{"formula": "Au₂Cu₉Ga", "sg": "P3̄m1, No. 164", "xc": "optPBE-vdW", "mean density of states in a window of roughly ±0.4 eV centred on E_F [states/eV per atom]": 0.318}
{"formula": "1T-tantalum(IV) selenide", "xc": "r2SCAN", "mean density of states in a window of roughly ±0.4 eV centred on E_F [states/eV per atom]": 0.473}
{"formula": "BiGa₂S₈Sb", "sg": "Cmmm, No. 65", "xc": "TASK", "mean density of states in a window of roughly ±0.4 eV centred on E_F [states/eV per atom]": 0.368}
{"formula": "Zr3Ru6Sn2Ge", "sg": "Immm", "xc": "LDA", "mean density of states in a window of roughly ±0.4 eV centred on E_F [states/eV per atom]": 0.215, "mixing energy relative to ZrRu₂Sn and ZrRu₂Ge in the Fm3̄m structure [meV/atom]": 9.709}
{"formula": "CuTi₂Zn", "sg": "Cmmm, No. 65", "xc": "r²SCAN+rVV10", "mean density of states in a window of roughly ±0.4 eV centred on E_F [states/eV per atom]": 0.725, "spin polarization near E_F [%]": -4.85, "maximum site-projected spin moment [μB]": 0.662}
{"formula": "Al₃Co₂Ir", "sg": "P4/mmm, No. 123", "xc": "PBEsol", "mean density of states in a window of roughly ±0.4 eV centred on E_F [states/eV per atom]": 0.401, "spin polarization near E_F [%]": 9.84, "maximum site-projected spin moment [μB]": 0.162}
{"formula": "Ge₆Hf₂Ti", "sg": "C222, No. 21", "xc": "LDA", "mean density of states in a window of roughly ±0.4 eV centred on E_F [states/eV per atom]": 0.435}
{"formula": "1T-niobium(IV) telluride", "sg": "P3̄m1, No. 164", "xc": "rVV10", "mean density of states in a window of roughly ±0.4 eV centred on E_F [states/eV per atom]": 0.640, "maximum zone-centre phonon frequency ω_max of the modelled cell [cm⁻¹]": 243.8}